DFT results

- MnP-type FeAs (space group Pnma), (001) surface, 11.8 Å film: PBEsol+DMFT (remark: not the ground state) largest screened d-shell local moment in the paramagnetic phase 1.465 μ_B, max. instantaneous d moment 2.123 μ_B, effective mass enhancement 2.267
- ScInCrF$_6$ (space group C2), (100) slab, 5.8 Å slab: PBEsol+DMFT largest screened d-shell local moment in the paramagnetic phase 3.920 μ_B, max. instantaneous d moment 3.948 μ_B
- CaMnFeSi2 (space group I-4m2), Cr substituting for Fe, 1 in 5: PBEsol+DMFT largest screened d-shell local moment in the paramagnetic phase 2.488 μ_B, max. instantaneous d moment 3.033 μ_B
- FeSeS (space group P2$_1$/c), phosphorus incorporated on the sulfur sublattice, sublattice concentration 1/8: PBEsol+DMFT largest screened d-shell local moment in the paramagnetic phase 0.351 μ_B, max. instantaneous d moment 1.608 μ_B
- Ti$_5$Zn$_4$Al (space group P4/mmm), (110) slab, 4.0 Å slab: PBEsol+DMFT largest screened d-shell local moment in the paramagnetic phase 0.868 μ_B, max. instantaneous d moment 1.897 μ_B, effective mass enhancement 1.949
- Ti$_2$Sn (space group P6$_3$/mmc): PBEsol+DMFT largest screened d-shell local moment in the paramagnetic phase 0.220 μ_B, max. instantaneous d moment 1.694 μ_B
- Fe13Ir3 (space group P4/mmm): PBEsol+DMFT largest screened d-shell local moment in the paramagnetic phase 2.331 μ_B, max. instantaneous d moment 2.640 μ_B
- Fe$_3$B$_4$ (space group Immm): PBEsol+DMFT largest screened d-shell local moment in the paramagnetic phase 0.759 μ_B, max. instantaneous d moment 1.815 μ_B, effective mass enhancement 2.354
- IrNi$_3$Si$_2$ (space group Pmc2$_1$): PBEsol+DMFT largest screened d-shell local moment in the paramagnetic phase 0.024 μ_B, max. instantaneous d moment 0.970 μ_B
- VPt$_2$Se$_6$ (space group P$\bar{3}$1m): PBEsol+DMFT largest screened d-shell local moment in the paramagnetic phase 1.665 μ_B, max. instantaneous d moment 2.254 μ_B
- Cu$_4$O$_3$ (space group I4$_1$/amd), lithium incorporated on the copper sublattice (4-fold site), sublattice concentration 1/16: PBEsol+DMFT largest screened d-shell local moment in the paramagnetic phase 0.811 μ_B, max. instantaneous d moment 0.941 μ_B
- trirutile NiTa$_2$O$_6$, bismuth incorporated on the tantalum sublattice, sublattice concentration 1/8: PBEsol+DMFT largest screened d-shell local moment in the paramagnetic phase 1.859 μ_B, max. instantaneous d moment 1.901 μ_B